Simulation summary

SnPbGe5Se5Te2 in Imm2 | r2SCAN | formation enthalpy: -0.19 eV per atom
intermetallic Zr5NiZn4 in P4/mmm | SevenNet-0 (machine-learned potential) | formation enthalpy: -0.28 eV per atom
CuIn2Se3Cl in Cm | SevenNet-l3i5 (machine-learned potential) | formation enthalpy: -0.58 eV per atom
intermetallic Zr6Co6LiNi2 in Immm | SOGGA (remark: doubtful: it includes the strain energy of another functional's geometry) | formation enthalpy: -0.26 eV per atom
intermetallic V2Pd3 in Cmcm | MS-B86bl (remark: doubtful: it includes the strain energy of another functional's geometry) | formation enthalpy: -0.24 eV per atom
Ge3Si2C in Cm | LDA (remark: doubtful: it includes the strain energy of another functional's geometry) | formation enthalpy: 0.26 eV per atom
Be4Si4SbNAs6 in P1 | PBEsol | formation enthalpy: -0.14 eV per atom
vanadium carbide V3C2 in P4/mbm | LDA | formation enthalpy: -0.46 eV per atom
Na2LiAu3C6 in R32 | PBEsol | formation enthalpy: 0.34 eV per atom
Al3As2Sb in P6_3mc | r2SCAN | formation enthalpy: -0.46 eV per atom
titanium tantalum tungsten nitride TiTa2WN4 in P3m1 | rMS-RPBEl (remark: doubtful: it includes the strain energy of another functional's geometry) | formation enthalpy: -0.86 eV per atom
Tl2ReCl2Br4 in C2/m | optB88-vdW (remark: not the ground state; doubtful: it includes the strain energy of another functional's geometry) | formation enthalpy: -1.04 eV per atom
intermetallic YRh2Zn4 in P4_2/mnm | PET-MAD-S 1.6 (machine-learned potential) | formation enthalpy: -0.53 eV per atom
Pt4NiAlCo4 in Cmmm | PBEsol | formation enthalpy: -0.24 eV per atom
potassium gallium telluride KGaTe2 in I-42d | PBEsol | formation enthalpy: -0.62 eV per atom
La4Zn4Si3Ge in C2 | r2SCAN | formation enthalpy: -0.71 eV per atom
intermetallic FePt5 in C2/m | SevenNet-l3i5 (machine-learned potential) | formation enthalpy: -0.04 eV per atom
NbW2S3Te3 in Cm | HSE06+D3(BJ) (remark: doubtful: it includes the strain energy of another functional's geometry) | formation enthalpy: -0.63 eV per atom
intermetallic BaMgAg2In2 in P-3m1 | HSE06 | formation enthalpy: -0.31 eV per atom
ordered Sc0.5In0.5N in P3m1 | PBEsol | formation enthalpy: -0.88 eV per atom
magnesium gallium selenide in P-42m | LAK | formation enthalpy: -0.93 eV per atom
ordered WSSe0.5Te0.5 in Cm | r2SCAN+D3(BJ) | formation enthalpy: -0.64 eV per atom
rubidium silver iodide RbAgI2 in I-4m2 | PBEsol | formation enthalpy: -0.99 eV per atom
francium sodium thallium chloride Fr2NaTlCl6 in Fm-3m | PBEsol | formation enthalpy: -1.52 eV per atom
YLu2Ni3In3 in Amm2 | MACE-MPA-0 (machine-learned potential) | formation enthalpy: -0.51 eV per atom
intermetallic Ti5AuIn4 in P4/mmm | r2SCAN | formation enthalpy: -0.29 eV per atom
rubidium potassium platinum telluride RbKPtTe2 in Imm2 | TM (remark: doubtful: it includes the strain energy of another functional's geometry) | formation enthalpy: -0.80 eV per atom
Mg2CuAs2O8 in P-1 | PBEsol | formation enthalpy: -1.70 eV per atom
intermetallic Au2In3 in P6_3/mmc | WC (remark: doubtful: it includes the strain energy of another functional's geometry) | formation enthalpy: -0.26 eV per atom
intermetallic Zr2PtNi in Pmn2_1 | optB86b-vdW (remark: doubtful: it includes the strain energy of another functional's geometry) | formation enthalpy: -0.79 eV per atom
intermetallic NbCo3NiAg in R3m | HSE06 (remark: doubtful: it includes the strain energy of another functional's geometry) | formation enthalpy: 0.07 eV per atom
Sr3IrC3P2N in Pm | PBEsol | formation enthalpy: -0.36 eV per atom